Computed values

1. tetragonal Cu2MoSe4 (I-42m), W_{Mo}, 1 in every 5 substituted: HSE06 calculated widest band gap in the vicinity of the Fermi level 1.588 eV, calculated energy gap between occupied and unoccupied states 1.588 eV
2. monoclinic K3GeSe3 (C2/m), neutral F_{i}, 28-atom host supercell: r2SCAN net spin magnetization integrated over the cell 1 μB, maximum atom-resolved spin moment 0.244 μB